Calculated properties

CH$_{3}$CHC(O)CHCCHCHCH* + O* → CH$_{3}$CHC(O)CHCCHCHC* + OH* on Ru(0001); rev-vdW-DF2; d$_{TS}$(C-H), breaking bond: 1.49 angstrom; H-O bond length in the transition state (forming bond): 1.31 angstrom; magnitude of the TS imaginary frequency with the slab atoms held fixed: 1618 cm^-1; net Bader charge on the adsorbate in the activated complex: -1.98 e; ZPE correction to the forward barrier: -0.14 eV
the reaction CH2F2* → CHF2* + H* on Rh(111); rev-vdW-DF2; d$_{TS}$(C-H), breaking bond: 1.42 angstrom; magnitude of the TS imaginary frequency with the slab atoms held fixed: 732 cm^-1; net Bader charge on the adsorbate in the activated complex: -0.08 e; ZPE correction to the forward barrier: -0.16 eV
surface reaction cyclo[CH$_{2}$CH$_{2}$CH$_{2}$CHCHCH](ads) → chd(ads) + H(ads) on W(110), chd: 1,3-cyclohexadiene; rev-vdW-DF2; d$_{TS}$(C-H), breaking bond: 1.49 angstrom; magnitude of the TS imaginary frequency with the slab atoms held fixed: 907 cm^-1; net Bader charge on the adsorbate in the activated complex: -1.02 e; ZPE correction to the forward barrier: -0.12 eV
the reaction CCHCHCHCC* → CCCHCHCC* + H* on Mo(111); rev-vdW-DF2; d$_{TS}$(C-H), breaking bond: 1.44 angstrom; magnitude of the TS imaginary frequency with the slab atoms held fixed: 683 cm^-1; net Bader charge on the adsorbate in the activated complex: -2.97 e; ZPE correction to the forward barrier: -0.21 eV
the reaction CH3CHC* → CH2CHC* + H* on Al-terminated Al3Ta(110); rev-vdW-DF2; d$_{TS}$(C-H), breaking bond: 1.79 angstrom; magnitude of the TS imaginary frequency with the slab atoms held fixed: 766 cm^-1; net Bader charge on the adsorbate in the activated complex: -2.18 e; ZPE correction to the forward barrier: -0.19 eV
surface decomposition of CH$_{3}$CH(CH$_{3}$)NCHC* to CH$_{3}$C(CH$_{3}$)NCHC* + H* on the Si termination of CoSi$_{2}$(111); rev-vdW-DF2; d$_{TS}$(C-H), breaking bond: 1.57 angstrom; magnitude of the TS imaginary frequency with the slab atoms held fixed: 945 cm^-1; net Bader charge on the adsorbate in the activated complex: -1.43 e; ZPE correction to the forward barrier: -0.21 eV
CH$_{4}$(ads) → CH$_{3}$(ads) + H(ads) on Si-terminated tetragonal WSi$_{2}$(112); rev-vdW-DF2; d$_{TS}$(C-H), breaking bond: 1.41 angstrom; magnitude of the TS imaginary frequency with the slab atoms held fixed: 1261 cm^-1; net Bader charge on the adsorbate in the activated complex: -0.34 e; ZPE correction to the forward barrier: -0.13 eV
the reaction CH3CHC(O)CHCHCHC* → CH3CHC(O)CCHCHC* + H* on Ir(111); rev-vdW-DF2; d$_{TS}$(C-H), breaking bond: 1.49 angstrom; magnitude of the TS imaginary frequency with the slab atoms held fixed: 748 cm^-1; net Bader charge on the adsorbate in the activated complex: -0.65 e; ZPE correction to the forward barrier: -0.16 eV
the reaction Ru(acac)* → Ru(CH3C(O)CC(CH3)O)* + H* on Al-terminated RuAl(100), acac: acetylacetonate; rev-vdW-DF2 (remark: the barrier may be too low, as DFT didn't follow the whole path); d$_{TS}$(C-H), breaking bond: 1.79 angstrom; magnitude of the TS imaginary frequency with the slab atoms held fixed: 866 cm^-1; net Bader charge on the adsorbate in the activated complex: -2.71 e; ZPE correction to the forward barrier: -0.17 eV
surface dissociation step CH$_{2}$CH* + * → C$_{2}$H$_{2}$* + H* on Al/Rh-terminated RhAl(110); rev-vdW-DF2; d$_{TS}$(C-H), breaking bond: 1.61 angstrom; magnitude of the TS imaginary frequency with the slab atoms held fixed: 741 cm^-1; net Bader charge on the adsorbate in the activated complex: -0.92 e; ZPE correction to the forward barrier: -0.13 eV
surface reaction CH$_{3}$CH* → CH$_{2}$CH* + H* on the Al-terminated γ-TiAl(110) surface; rev-vdW-DF2; d$_{TS}$(C-H), breaking bond: 1.57 angstrom; magnitude of the TS imaginary frequency with the slab atoms held fixed: 1027 cm^-1; net Bader charge on the adsorbate in the activated complex: -1.75 e; ZPE correction to the forward barrier: -0.16 eV
the reaction CH3CH(CH3)NCH* + O* → CH3CH(CH3)NC* + OH* on Ni(111); rev-vdW-DF2; d$_{TS}$(C-H), breaking bond: 1.39 angstrom; H-O bond length in the transition state (forming bond): 1.25 angstrom; magnitude of the TS imaginary frequency with the slab atoms held fixed: 1535 cm^-1; net Bader charge on the adsorbate in the activated complex: -1.01 e; ZPE correction to the forward barrier: -0.18 eV
dissociation of adsorbed CH$_{3}$CHCHC into CH$_{3}$CCHC* and H* on Al-terminated θ-CuAl$_{2}$(001); rev-vdW-DF2; d$_{TS}$(C-H), breaking bond: 1.66 angstrom; magnitude of the TS imaginary frequency with the slab atoms held fixed: 871 cm^-1; net Bader charge on the adsorbate in the activated complex: -2.82 e; ZPE correction to the forward barrier: -0.19 eV
loss of one H atom from adsorbed CH$_{3}$CH to the surface, forming CH$_{3}$C* and H*, on Si-terminated TiSi$_{2}$ (C54) (111); rev-vdW-DF2; d$_{TS}$(C-H), breaking bond: 1.66 angstrom; magnitude of the TS imaginary frequency with the slab atoms held fixed: 915 cm^-1; net Bader charge on the adsorbate in the activated complex: -1.71 e; ZPE correction to the forward barrier: -0.14 eV
CH$_{3}$NHCH$_{2}$(ads) → CH$_{3}$NHCH(ads) + H(ads) on the Cu(111) surface; rev-vdW-DF2; d$_{TS}$(C-H), breaking bond: 1.58 angstrom; magnitude of the TS imaginary frequency with the slab atoms held fixed: 888 cm^-1; net Bader charge on the adsorbate in the activated complex: -0.20 e; ZPE correction to the forward barrier: -0.18 eV
surface dissociation step CH$_{2}$C* + * → CHC* + H* on Si/Ti-terminated Ti$_{5}$Si$_{3}$(0001); rev-vdW-DF2 (remark: the program warned about an electronic state); d$_{TS}$(C-H), breaking bond: 1.45 angstrom; magnitude of the TS imaginary frequency with the slab atoms held fixed: 643 cm^-1; net Bader charge on the adsorbate in the activated complex: -2.00 e; ZPE correction to the forward barrier: -0.09 eV
CH$_{3}$CH$_{2}$C(O)CHCHCHCH(ads) → CH$_{3}$CH$_{2}$C(O)CCHCHCH(ads) + H(ads) on the Co(0001) surface; rev-vdW-DF2; d$_{TS}$(C-H), breaking bond: 1.67 angstrom; magnitude of the TS imaginary frequency with the slab atoms held fixed: 841 cm^-1; net Bader charge on the adsorbate in the activated complex: -1.36 e; ZPE correction to the forward barrier: -0.16 eV
the reaction CH2CHC* → CHCHC* + H* on Si-terminated HfSi(210) (axes b < c < a); rev-vdW-DF2; d$_{TS}$(C-H), breaking bond: 1.63 angstrom; magnitude of the TS imaginary frequency with the slab atoms held fixed: 993 cm^-1; net Bader charge on the adsorbate in the activated complex: -2.08 e; ZPE correction to the forward barrier: -0.16 eV